Computed values

| compound | symmetry | system | method | calculated band gap E_g [eV] |
|---|---|---|---|---|
| orthorhombic NiVO4 | Imma | under biaxial strain of -1.2% in the (001) plane | HSE06 hybrid DFT | 1.86 |
| orthorhombic Li2SnO3 (lithium metastannate) | Cmc2_1 | - | DFT (PBEsol) | 2.08 |
| rhombohedral MgCN2 (magnesium carbodiimide) | R-3m | - | M06-SX | 5.72 |
| tetragonal KMnSb | P4/nmm | - | DD-r²SCANH | 1.73 |
| tetragonal La5Cd2Sn | I4/mcm | under biaxial strain of -1.2% in the (001) plane | HSE12s | 0.00 |
| monoclinic ScBr2I | C2/m | ε_biax = +2.4% in the (001) plane, all other strains zero | RS-DDH | 4.42 |
| orthorhombic Cd2SnGeBi4 | Ama2 | - | HSE06 hybrid DFT | 0.00 |
| tetragonal NaLiSn4Cl10 | I422 | at 4 GPa | HSE06@PBE | 3.53 |
| monoclinic Pt3TiTeSe7 | Cm | - | rev-vdW-DF2 | 0.00 |
| orthorhombic MnAu2Ga | Pmmm | - | PBEsol+SOC | 0.00 |
| HfNbN | P4/nmm | - | DFT-LDA | 0.00 |
| trigonal Pb2CdBr6 | P-31m | under uniaxial strain of -1.5% in the [11-20] direction | LDA (VWN) | 2.59 |
| Ca3La3As2PS3 | Cm | - | DFT (PBEsol) | 0.54 |
| orthorhombic lanthanum orthotantalate | - | - | B3LYP | 5.24 |
| BaB2GeO6 | R-3 | - | r2SCAN meta-GGA | 4.93 |
| cubic KHgCl3 | Pm-3m | - | SCAN | 0.00 |